Crystal; Symmetry; Functional; Mixing enthalpy with respect to P-4m2 Mn₄Co₂SnSi and P-4m2 Fe₄Co₂SnSi [meV atom⁻¹]
MnFe₃Co₂SnSi; P-4m2, #115; PET-OMat-S (machine-learned potential); -1.883